Computed values

a-InGaZnO4 with interstitial H, mean of O bonded to 1 Ga and 3 Zn; r2SCAN (remark: a learned potential made the glass; not checked against measurements); energy relative to the average O site (charge +1): 0.12 eV